Computed values

Q: What does HSE06 (relaxed in HSE06) give for an O vacancy in amorphous In-Si-Zn oxide (In:Si:Zn = 3:1:2) (mean over sites) (remark: a learned potential made the glass; probably too shallow; leaves out levels buried in the valence band, so may be too shallow; some of its traps are shallow in r2SCAN, and may ionise in a larger cell)?
A: The position of the filled Kohn-Sham defect state relative to the CBM, q = 0 is -1.34 eV.

Task: estimate the HSE06 (relaxed in HSE06) result for H_O in a-InSnO (In:Sn = 1:1) (site-averaged value) (remark: a learned potential made the glass; not checked against measurements; leaves out levels buried in the valence band, so may be too shallow; some of its traps are shallow in r2SCAN, and may ionise in a larger cell).
Answer: position of the filled Kohn-Sham defect state relative to the CBM, q = -1 -0.67 eV

Task: estimate the DD-PBE0 result for oxygen vacancy point defect in non-crystalline SnO2 (site-averaged value) (remark: a learned potential made the glass; leaves out levels buried in the valence band, so may be too shallow; some of its traps are shallow in r2SCAN, and may ionise in a larger cell).
Answer: position of the filled Kohn-Sham defect state relative to the CBM, q = 0 -1.63 eV

Q: What does r2SCAN meta-GGA give for interstitial H in amorphous In-Si oxide (In:Si = 5:1) (mean over sites) (remark: a learned potential made the glass; not checked against measurements; leaves out levels buried in the valence band, so may be too shallow; some of its traps are shallow in r2SCAN, and may ionise in a larger cell)?
A: The occupied Kohn-Sham defect eigenvalue with respect to the CBM at charge -1, OH group beside two trapped electrons is -0.20 eV.

Q: What does HSE06 hybrid DFT give for V_O in a-In-W-O (In:W = 14:1) (average of 5 O sites with 3 nearest-neighbor In) (remark: a learned potential made the glass; probably too shallow; leaves out levels buried in the valence band; some of its traps are shallow in r2SCAN, and may ionise in a larger cell)?
A: The position of the filled Kohn-Sham defect state relative to the CBM, q = 0 is -0.73 eV.

Task: estimate the DD-PBE0 result for an O vacancy occupied by a single H atom in amorphous In2O3, 150-atom cells (site-averaged value) (remark: a learned potential made the glass; not checked against measurements; leaves out levels buried in the valence band, so may be too shallow; some of its traps are shallow in r2SCAN, and may ionise in a larger cell).
Answer: position of the filled Kohn-Sham defect state relative to the CBM, q = -1 -0.95 eV

Q: What does HISS give for V_O in a-In-Ta-O (In:Ta = 5:1) (site-averaged value) (remark: a learned potential made the glass; leaves out levels buried in the valence band, so may be too shallow; some of its traps are shallow in r2SCAN, and may ionise in a larger cell)?
A: The position of the filled Kohn-Sham defect state relative to the CBM, q = 0 is -1.72 eV.